Simulation summary

tetragonal MgHfN2 in I41/amd | r²SCAN+rVV10 | formation energy -1.77 eV/atom